Computed values

r²SCAN predicts that the (211) Gd₃InN surface (space group Pm3̄m) has a work function of 2.69 eV.
r2SCANh predicts that MnIn₁₅Sb₈P₈ (space group C2) has a formation energy of -0.30 eV/atom.